{"compound": "ZrNiGeSi", "space_group": "Pmn21", "method": "AM05", "N(E) within ~0.2 eV of EF [states/eV per atom]": 0.276}